Calculated properties

monoclinic hafnium oxide (P2_1/c), complex of Al at the Hf position and Nb at the Hf position, charge +1, spin 1/2, about C1 symmetry, nucleus: O with 1 Al at 2.07 Å and 2 Hf at 2.28 to 2.32 Å, with the most spin / r2SCAN on HSE06 geometries (remark: a lower, rearranged state exists) / quadrupole coupling eQVzz/h of ¹⁷O -12.4 MHz / net spin on the atom (in its Voronoi cell) 0.775 electrons
HfZrO4 (Pc), Sc on Hf's site, polar orthorhombic phase, Hf and Zr in alternate (001) planes, charge 0, spin 1/2, about C1 symmetry, nucleus: O with 1 Hf at 2.02 Å, 1 Zr at 2.12 Å and 1 Sc at 2.16 Å, 2.69 Å from the atom with the most spin / r2SCAN on HSE06 geometries (remark: a lower, rearranged state exists; the sign means little, as η is near 1) / quadrupole coupling eQVzz/h of ¹⁷O -0.66 MHz